BaAu2 [#191] (constrained to the BaGe2 lattice) was studied in DFT (r2SCAN), where its near-Fermi-level density of states (DOS, window half-width ≈ 0.2 eV) equals 0.452 states/eV per atom, its c11 equals 122.7 GPa, its c12 equals 128.6 GPa, its c13 equals 38.70 GPa, its c33 equals 59.15 GPa and its c44 equals 12.81 GPa. Y2NiAl4Ge2 [#139] ((110)-plane biaxial strain: -1.2%) was studied in DFT-PBEsol (remark: doubtful), where its near-Fermi-level density of states (DOS, window half-width ≈ 0.2 eV) equals 0.344 states/eV per atom. Within DFT (r2SCAN), ordered Hf0.5Ti0.5Pd2 [#131] is found to have a calculated electronic band gap of 0.00 eV. Within DFT (r2SCAN), Mn3N [#182] ((10-10)-plane biaxial strain: -0.8%) is found to have a maximum local spin moment of 3.164 μ_B, a total energy per atom referenced to zero strain of 1.427 meV/atom and a mean in-plane stress (negative in compression) of -2.452 GPa. Within M06-SX, Zr2GeAsTe2 [P-4m2] is found to have a calculated electronic band gap of 0.00 eV. Nb6CuP2 [P-62m] was studied in hybrid DFT (HSE06), where its softest optical mode frequency at q = 0 (negative if unstable) equals -81.17 cm-1. K2TaBr6 [Fm-3m] was studied in DFT (r2SCAN), where its volume equals 32.0 Å3/atom. C10H8N2S [P-1] (at 4.5 GPa) was studied in DFT (LDA), where its calculated lowest direct bandgap equals 2.801 eV. calcium boride (CaB6) [#221] was studied in DFT (r2SCAN), where its density equals 2.457 g/cm³, its ⟨d_NN⟩ equals 1.867 Å, its unit cell dimension a equals 4.139 Å and its average distance from the Ca site to its 24 nearest neighbors equals 3.044 Å. When it is measured, the density is 2.43 g/cm³ (D2_1) and a = 4.154 Å (cubic). Within hybrid DFT (HSE06), ScCsSe2O8 [P-3m1] is found to have a calculated lowest direct bandgap of 5.989 eV. Pd6Cd [#148] was studied in DFT (r2SCAN), where its density equals 11.43 g/cm³, its ⟨d_NN⟩ equals 2.689 Å, its unit cell dimension a equals 11.74 Å, its lattice constant c equals 2.740 Å and its average distance from the Cd site to its 8 nearest neighbors equals 2.765 Å. Within hybrid DFT (HSE06), Ca4TiSiO8 [#65] is found to have a formation enthalpy of -3.14 eV atom⁻¹.